Simulation summary

* freestanding (001)-oriented monoclinic ZrO2 (P21/c) thin film with a thickness of 6 cation layers, 2x1 cell, bare film, Ti-doped at 1 Zr sites, cell area 54 Å², dopants in the 2nd cation layer: r²SCAN+rVV10 (remark: not checked against measurements) solution energy (taking up rutile TiO2 and giving off monoclinic ZrO2) 0.052 eV per Ti, change on doping in the vacuum-level step (face near the dopants minus far face) 0.03 eV
* free-standing (010) slab of polar orthorhombic (Pca21) Hf0.5Zr0.5O2 with 6 cation layers, polar axis c, Hf and Zr in alternate planes, 2×1 cell, bare, doped with 1 Ti for Hf per 53 Å² cell, dopants in the second cation layer: r²SCAN+rVV10 (remark: not checked against measurements) solution energy (taking up rutile TiO2 and giving off monoclinic HfO2) -0.335 eV per Ti, change on doping in the vacuum-level step (face near the dopants minus far face) -0.18 eV